Computed values

Crystal & System & Functional & Remark & Result \\
\hline
Si dangling bond (backed by three O) with added OH near the interface of SiO2 on Si0.5Ge0.5(001) strained to Si & distance from interface 2 into the amorphous SiO2: 3.2 Å & r2SCAN meta-GGA & one site in one model; the site was built around H, so may be tight; a lower structure may be missing; not checked against measurements & binding energy (positive if bound) relative to a free OH radical (charge 0 before and after) 5.90 eV; binding energy (positive if bound) relative to a free OH radical (Fermi level at the VBM of Si0.5Ge0.5) 5.90 eV; binding energy (positive if bound) relative to a free OH radical (Fermi level at mid-gap of Si0.5Ge0.5) 5.90 eV; binding energy (positive if bound) relative to a free OH radical (Fermi level at the CBM of Si0.5Ge0.5) 5.90 eV \\
Si dangling bond (backed by three Si) with added OH near the HfSiO4/Si(001) interface & 0.7 Å into the silicon from its upper (001) interface with HfSiO4 (interface 1) & HSE06 hybrid DFT & one site in one model; the site was built around H, so may be tight; a lower structure may be missing; its depth differs with its charge; not checked against measurements & binding energy (positive if bound) relative to a free OH radical (charge 0 before and after) 4.49 eV; binding energy (positive if bound) relative to a free OH radical (Fermi level at the VBM of Si) 4.38 eV; binding energy (positive if bound) relative to a free OH radical (Fermi level at mid-gap of Si) 4.49 eV; binding energy (positive if bound) relative to a free OH radical (Fermi level at the CBM of Si) 4.29 eV \\